Calculated properties

PBEsol ΔSCF on r²SCAN+rVV10 geometries predicts that an F atom (in F5W; bonded to W, and to Ga of the surface) of the adsorbed product of the step O-H* + WF6 → O-WF5* + HF on amorphous InGaZnO4 with 6.9 OH groups/nm² (at a coverage of 0.86/nm²) (remark: its lab check passed, but had no case like this; one small patch, and a learned potential made the glass; the surface is metastable, as it has a lower form; the product may have lower forms) has a F 1s binding energy (referenced to the vacuum level of the adsorbate-free surface, calibrated to one measured line) of 690.35 eV.